Computed values

Q: What does r²SCAN+rVV10 give for a full inhibitor layer of isopropanol (bound by iPrOH → C3H7O* + ½ H2) on Mo(110) (clean surface) (1.54 nm² cell, 3.9 molecules per nm²) (remark: the full layer's count is a toss-up)?
A: The mean oxygen-molybdenum bond length to the surface is 2.21 Å, the mean Q_Bader of a molecule's largest adsorbed fragment is -0.70 e and the difference in cell dipole moment, inhibited minus uninhibited surface (positive if its positive end points outward) is 1.82 e Å.